Calculated properties

| crystal | functional | result |
|---|---|---|
| C2H4 adsorbed on Ru(10-15) | rev-vdW-DF2 | adsorption-induced change in zero-point energy 0.02 eV; q_Bader(ads) -0.24 e; ΔWF on adsorption, 1.35 nm² per adsorbate -0.23 eV; ω_max of the adsorbate (harmonic) 3083 cm^-1 |
| CH3NH2 on Mo(110) | rev-vdW-DF2 | adsorption-induced change in zero-point energy 0.07 eV; q_Bader(ads) 0.04 e; ΔWF on adsorption, 1.12 nm² per adsorbate -0.79 eV; ω_max of the adsorbate (harmonic) 3384 cm^-1 |